Simulation summary

AlNiCl6 in C2/m, (100) biaxial strain, ε_∥ = +4.5%, ε_⊥ = 0 | HSEsol | largest spin moment on one atom 1.012 μB
C4H6N2O4 in P-1, at 2 GPa | r2SCAN+D3(BJ) | computed band gap 3.4 eV